First-principles data

- GaN, iron–indium defect pair (Fe_Ga–In_Ga): HSE06 (remark: shallow levels aren't counted) highest stable charge 1 e, lowest stable charge -1 e
- monoclinic HfO2 [P21/c], titanium–yttrium defect pair (Ti_Hf–Y_Hf): HSE06 (remark: the host may rearrange around Ti_Hf–Y_Hf(+1); shallow levels aren't counted) highest stable charge 1 e
- β-Ga2O3 [C2/m], Li on Ga's site next to Ti on Ga's site: HSE06 (remark: shallow levels aren't counted) highest stable charge 2 e, lowest stable charge -1 e
- HfZrO4 [Pc], aluminum–yttrium defect pair (Al_Zr–Y_Hf), ordered arrangement of the alloy atoms: HSE06 (remark: the host may rearrange around Al_Zr–Y_Hf(+1); shallow levels aren't counted) highest stable charge 1 e
- 4H-SiC, complex of a fluorine dopant on a carbon site and a vanadium dopant on a silicon site: HSE06 (remark: F_C–V_Si(+4) may not be converged; shallow levels aren't counted) highest stable charge 4 e
- alpha-Al2O3, germanium–magnesium defect pair (Ge_Al–Mg_Al): HSE06 (remark: shallow levels aren't counted) highest stable charge 1 e
- Si, zinc–sodium defect pair (Zn_Si–Na_i): HSE06 (remark: shallow levels aren't counted) highest stable charge 0 e, lowest stable charge -1 e